Computed values

[DFT-r2SCAN] Mg5S4Se (Cm): volume per atom = 23.3 A^3/atom